formula  symmetry  case  measured  theory  remark  result
NaLuTe2  R-3m, #166  -  -  HSE06  -  calculated band gap 1.95 eV
Tl2In2Br5Cl  P1, #1  -  -  PBEsol  -  volumetric mass density 5.154 g/cm³; mean nearest-neighbor separation 2.802 Å; cell parameter a 7.719 Å; unit-cell parameter b 7.806 Å; cell length c 7.904 Å; average Cl nearest-neighbor distance 2.565 Å
MgCuGa  I4mm, #107  -  -  LDA  -  formation energy from the elements -0.10 eV/atom
CdLuAsS  R3m  -  -  sX-LDA  -  mean atomic volume 28.0 Å3/atom
TaV2C  Cmcm, #63  -  -  HSE06  -  ΘD (elastic) 597.4 K
RbAuClF2  C2/m, #12  -  -  MGGAC  doubtful  directional harmonic mean hole mass ⟨1/mh*⟩⁻¹ 2.724 m_e
Sr2TiRuO6  Fm-3m, #225  -  -  HSE06  doubtful: the run may have ended in a false, metastable or unconverged electronic or spin state  mean density of states in a window of roughly ±0.4 eV centred on EF 0.170 states/eV per atom; spin polarisation of the electronic states near the Fermi level -100 %
Ga2AlPSb2  Imm2, #44  -  -  LAK  -  directional harmonic mean hole mass ⟨1/mh*⟩⁻¹ 0.176 m_e
SrHfN2  P4/nmm, #129  -  -  r2SCAN  -  mean atomic volume 16.7 Å3/atom
Mo  Im-3m, #229  -1.6% biaxial strain in the (110) plane  unstrained Mo (bcc, Im-3m): electron–phonon coupling constant = 0.41 (by McMillan's formula, from McMillan equation with mu* = 0.13)  PBEsol  -  electron-phonon interaction constant lambda 0.423; electronic mean free path at T = 300 K 13.08 nm
Mg2HfTiO6  R3, #146  -  -  HISS  doubtful  electron band mass 2.48 m_e
RbNaZnO2  C2/c, #15  on the lattice of KNaZnO2  -  PBEsol  -  lowest optical phonon frequency at Γ (imaginary shown as negative) 54.37 cm-1
Sr2LaBiO6  R-3, #148  -  -  PBEsol  -  mean atomic volume 16.0 Å3/atom
Li2CdPbO4  I-42m, #121  -  -  r2SCAN  -  electron band mass 0.24 m_e
Nb  Fddd  at 3 GPa  -  optB88-vdW  -  mean density of states in a window of roughly ±0.2 eV centred on EF 1.107 states/eV per atom; mean carrier speed at the Fermi energy 5.664 10⁵ m/s
GaAlBP3  P3m1, #156  at 8 GPa  -  HSE06  -  calculated direct gap Eg,dir 2.187 eV
LaZrCo2Si2  P-3m1, #164  -  -  LDA  -  mean density of states in a window of roughly ±0.2 eV centred on EF 0.830 states/eV per atom
tetragonal scheelite BiVO4  I41/a  +1% uniaxial strain along [001]  -  MACE-MPA-0 (machine-learned potential)  -  energy relative to the unstrained structure 0.484 meV per atom; applied uniaxial stress (σ > 0 for tension) 1.164 GPa
Sb2S2Se  R-3m  -  -  optB86b-vdW  -  electron band mass 0.17 m_e
NbSn3Se8  P2/m, #10  -  -  rVV10  -  mean density of states in a window of roughly ±0.4 eV centred on EF 0.335 states/eV per atom; G_Hill 17.12 GPa; modulus of elasticity (Hill average) 44.24 GPa; ν (Hill average) 0.292
CuGa3As2Te2  P-4m2, #115  -0.5% biaxial strain in the (110) plane  -  r2SCAN  -  strain perpendicular to the (110) plane 0.501 %
LaBiAl2O6  I4mm  -  -  OFR2  -  calculated band gap 2.91 eV
AuSbSe2  R-3m, #166  -  -  PET-OMat-S (machine-learned potential)  without LO-TO splitting  highest-frequency Γ mode without LO–TO splitting 240 cm-1
CuCl3  C2/m, #12  -1.2% uniaxial strain along [001]  -  HISS  -  magnetization M 0.00 μ_B/atom